Calculated properties

| Compound | Space group | Functional | Result |
|---|---|---|---|
| cubic BaNpO3 | Pm-3m, #221 | r2SCAN | density 8.05 g/cm³ |
| L10 FePd | - | r2SCAN | density 9.84 g/cm³; energy above competing phases 2 meV/atom; cohesive energy 4.50 eV/atom; states at Fermi level 0.61 per eV per atom |
| triclinic Lu(OH)3 | P1, #1 | r2SCAN+D4 | density 5.46 g/cm³; energy above competing phases 44 meV/atom |
| monoclinic LaNd3Fe4O12 | Pm, #6 | r2SCAN+U | formation energy -2.81 eV per atom |
| hexagonal LuAlO3 | P63/mmc, #194 | DD-r2SCANH with spin-orbit coupling | computed band gap 6.72 eV |
| Ta4WC4 | I4/m | PBE | density 14.72 g/cm³; energy above competing phases 21 meV/atom; cohesive energy 8.56 eV/atom; states at Fermi level 0.25 per eV per atom |
| tetragonal Ca4MnO5 | P4/nmm, #129 | r2SCAN+U | largest atomic moment 4.13 μB; magnetisation 0.00 T; lead of parallel spins over the best other order -36 meV per magnetic atom |
| tetragonal Ba3SrI4F4 | P4mm, #99 | r2SCAN | formation energy -3.17 eV per atom |
| Cd3AsI3 | Amm2 | r2SCAN+rVV10 | formation energy -0.49 eV per atom |
| monoclinic AgCoF5 | C2/c, #15 | r2SCAN+U | largest altermagnetic splitting 0.11 eV; mean altermagnetic splitting 0.021 eV; lead of the best altermagnetic order over the best other 13.4 meV per magnetic atom |
| BeSiF6 | Fm-3m | r2SCAN0 | computed band gap 12.15 eV |
| tetragonal CsOH·2H2O | P4mm, #99 | r2SCAN+rVV10 | net magnetic moment 0.00 μB per atom |